DFT results

one H captured at an O vacancy in the amorphous phase of In$_{2}$O$_{3}$ (cells of 150 atoms) by r2SCAN meta-GGA (remark: a learned potential made the glass; not checked against measurements; only 5 of 12 sites gave a value; in r2SCAN it would probably ionise first at some sites) → σ of the lowest single-hop energy barrier over sites, metal-bound H → hydroxyl, charge +1 0.37 eV
H at an interstitial site in amorphous In-Mg-Zn oxide (In:Mg:Zn = 3:1:2 at. ratio) by HSE06 (relaxed in HSE06) (remark: a learned potential made the glass; not checked against measurements; in r2SCAN it would probably ionise first at some sites) → site-to-site variation (standard deviation) of the lowest single-step migration energy, H moving among metals at charge -1 0.35 eV
one F atom replacing one O atom in amorphous In-Ga oxide (In:Ga atomic ratio 1:1) by HSE06 (relaxed in HSE06) (remark: a learned potential made the glass; not checked against measurements; a lower hop is often missed; one hop doesn't show how mobile it is) → site-to-site σ of the lowest single-hop barrier, F moving in charge state +1 0.70 eV
interstitial H in amorphous Sn-Zn oxide (Sn:Zn = 1:2) by r2SCAN meta-GGA (remark: a learned potential made the glass; not checked against measurements; only 6 of 18 sites gave a value; in r2SCAN it would probably ionise first at some sites) → σ of the lowest single-hop energy barrier over sites, metal-bound H → hydroxyl, charge -1 0.23 eV
an O vacancy holding one H in amorphous In-Ga oxide (In:Ga = 2:1) by DD-PBE0 (remark: a learned potential made the glass; not checked against measurements; in r2SCAN it would probably ionise first at some sites) → σ of the lowest single-hop energy barrier over sites, metal-bound H → hydroxyl, charge +1 0.40 eV
H interstitial in an amorphous In-Mg mixed oxide (In:Mg = 5:1 by moles of metal) by DD-PBE0 (remark: a learned potential made the glass; not checked against measurements) → site-to-site standard deviation of the minimum single-hop proton migration barrier to another O, q = +1 0.16 eV
interstitial H in amorphous In-Sb oxide (In:Sb = 5:1) by HSE06 hybrid DFT (remark: a learned potential made the glass; not checked against measurements) → site-to-site standard deviation of the minimum single-hop proton migration barrier to another O, q = +1 0.20 eV